First-principles data

- InGa₅P₆ (P2, monoclinic): M05 calculated largest gap near EF 2.954 eV, calculated energy gap between occupied and unoccupied states 2.954 eV
- Mg₂ZnO₃ (P4₂/mmc, tetragonal), Cd incorporated on the Zn sublattice, substitution level 1/8: SCAN0 calculated largest gap near EF 4.443 eV, calculated energy gap between occupied and unoccupied states 4.443 eV
- CaV₂O₅ (Pmmn, orthorhombic), In incorporated on the vanadium sublattice, substitution level 1/8: AK13 (remark: not the ground state) net spin magnetization integrated over the cell 6 μB, largest atomic spin magnetic moment 1.076 μB
- LaCu₁₀In (Pmmm, orthorhombic), neutral Cu-site vacancy (site 3 of 5), 24-atom supercell: GGA-PBEsol DOS near EF (about ±0.4 eV) 0.408 states/eV per atom
- fluorite-type mercuric fluoride, (110) slab, film 3.9 angstroms in thickness: r²SCAN electron affinity (EA) 5.9 eV
- In₂GaN₃ (P-4m2, tetragonal), Zn incorporated on the In sublattice (site 3 of 3), substitution level 1/16: GGA-PBEsol calculated energy gap between occupied and unoccupied states 0.000 eV
- YbMn₂Ge₂ (I4/mmm, tetragonal), (100) slab, film 7.8 angstroms in thickness: PBEsol+SOC work function Φ 4.1 eV
- Cd₇ZnS₂Se₆ (Pm, monoclinic), neutral Se-site vacancy (site 5 of 6), 32-atom supercell: r2SCAN0+SOC calculated largest gap near EF 2.380 eV, calculated energy gap between occupied and unoccupied states 2.380 eV
- Ba6PtAs2 (P-1), Pd substituting for Pt, 1 in 4: vdW-DF2 DOS near EF (about ±0.4 eV) 0.759 states/eV per atom
- ZrCo₄Ge₆ (I-42m, tetragonal): GGA-PBEsol DOS near EF (about ±0.4 eV) 0.564 states/eV per atom, arithmetic mean of the Voigt and Reuss shear moduli 61.22 GPa, VRH Young's modulus 162.4 GPa, elastic modulus C11 263.9 GPa, elastic modulus C12 83.96 GPa, elastic modulus C13 109.0 GPa
- LaFe₄Al₈ (I4/mmm, tetragonal), neutral O in an interstitial position, supercell size: 26 atoms, reference: pure elements: GGA-PBEsol E_f -2.6 eV
- Sc₃CoZn₂ (P4/mmm, tetragonal), neutral Sc antisite on the Co site, supercell size: 24 atoms, reference: pure elements: SevenNet-l3i5 (machine-learned potential) E_f 2.1 eV
- cubic Laves phase YbIr₂, neutral N in an interstitial position, 24-atom supercell: GGA-PBEsol DOS near EF (about ±0.4 eV) 0.751 states/eV per atom
- Na2TlAs (P21/m), (010) surface, 11.3 Å film: DFT-LDA electron affinity (EA) 2.9 eV
- Co₃AlSi₅ (C2/c, monoclinic), (110) slab, film 9.7 angstroms in thickness: HSEsol DOS near EF (about ±0.2 eV) 0.357 states/eV per atom
- La₂Rh₄GaSn₃ (C222, orthorhombic), Bi incorporated on the Sn sublattice (4-fold site), substitution level 1/9: r2SCAN+SOC DOS near EF (about ±0.4 eV) 0.638 states/eV per atom